DFT results

Compound, Symmetry, System, Method, Result
BaSc6Ge2N4, P4/mmm, -, DFT-r2SCAN, bulk modulus 85 GPa
orthorhombic Fe2CoB (iron cobalt boride), Pnma, -, DFT-r2SCAN, density 7.73 g/cm³; energy above competing phases 128 meV/atom; cohesive energy 5.18 eV/atom; states at Fermi level 0.52 per eV per atom
hexagonal Ag-Al compound AgAl3, P63/mmc, -, r2SCAN+rVV10, density 4.75 g/cm³; energy above competing phases 162 meV/atom; cohesive energy 3.46 eV/atom; states at Fermi level 0.39 per eV per atom
Li4AuTa7O22, R-3, -, r2SCANh, volume 11.8 Å³/atom
WPt2, Cmcm, -, DFT-r2SCAN, shear modulus 136 GPa; Young's modulus 357 GPa
hexagonal Gd3O13Si3SrY, P63, -, DFT-r2SCAN, density 5.82 g/cm³; energy above competing phases -1 meV/atom; cohesive energy 6.82 eV/atom
monoclinic Ra6AgS5 (radium silver sulfide), P21/m, -, r2SCAN+rVV10, net magnetic moment 0.00 μB/atom
Sc7Hf12TiMo4N24, C2, -, DFT-r2SCAN, largest atomic moment 0.47 μB; magnetisation 0.00 T; size of the spin polarisation at Fermi level 0.00 %; lead of parallel spins over the best other order -5 meV per magnetic atom
monoclinic FLa4NO8Si2, P21, -, DFT-r2SCAN, net magnetic moment 0.00 μB/atom
triclinic Ba6O37V12, P1, "neutral v_V center, V-rich", DFT-r2SCAN, formation energy 9.91 eV
Ga2Ti4O9, C2/c, -, "a learned potential, on slabs that it relaxed and DFT didn't", "mean surface energy of the equilibrium shape, from slabs that a learned potential relaxed and DFT didn't 1.03 J/m²; share of the equilibrium shape on its main form of face, from slabs that a learned potential relaxed and DFT didn't 37 %; flatness of the equilibrium shape, from slabs that a learned potential relaxed and DFT didn't 1.63; elongation of the equilibrium shape, from slabs that a learned potential relaxed and DFT didn't 1.01; sphericity of the equilibrium shape, from slabs that a learned potential relaxed and DFT didn't 0.90"
hexagonal YAuO2 (yttrium gold oxide), P63/mmc, -, DFT-r2SCAN, energy above competing phases 59 meV/atom
monoclinic Ti3Ta2WO14 (titanium tantalum tungsten oxide), P21/m, -, DFT-HSE06, calculated band gap 2.51 eV
orthorhombic Mg2VO5 (magnesium vanadium oxide), Pnnm, -, r2SCAN+U, density 2.79 g/cm³; energy above competing phases 117 meV/atom
orthorhombic LiN3Si2, Cmc21, -, DFT-r2SCAN, electronic permittivity by r2SCAN 4.02
hexagonal ScReC2 (scandium rhenium carbide), P63/mmc, H_i center, DFT-r2SCAN, binding energy of one added H atom -1.42 eV; volume that one added H atom takes up 3.7 Å³; change of the cell's net moment with one H atom added 0.00 μB